Simulation summary

WRh2O6 (P42/mnm) | r2SCAN | bulk modulus divided by modulus of rigidity 2.95 | longitudinal acoustic velocity 6.68 km s⁻¹ | shear sound velocity 3.23 km s⁻¹ | Debye velocity 3.63 km s⁻¹ | θD 489 K | minimum lattice thermal conductivity 1.5 W m-1 K-1